Calculated properties

r²SCAN run on monoclinic Na2Cm(CO3)(PO4) (P21/m) finished: E_form = -2.5 eV/atom
r2SCAN+U+rVV10 run on monoclinic K2CoCl4 (dipotassium tetrachlorocobaltate) (P21/c) finished: pressure derivative of the band gap = -38.4 meV/GPa, computed dE_g/d ln V = 0.71 eV, computed rate of change of the minimum vertical gap with the natural logarithm of volume = 0.72 eV, log-log slope of magnetic moment versus volume = 0.01, K = 18.5 GPa